Simulation summary

Compound	Method	Remark	Log10 of the forward rate constant in s⁻¹ (200 °C)	Log10 of the forward rate constant in s⁻¹ (300 °C)	Log10 of the forward rate constant in s⁻¹ (400 °C)	Log10 of the backward rate constant in s⁻¹ (300 °C, per site at unit coverages)
the reaction CH2OH* → CH2* + OH* on Al-terminated θ-CuAl2(001)	harmonic transition-state theory on rev-vdW-DF2	this method missed its lab check on barriers	8.4	9.4	10.0	-8.8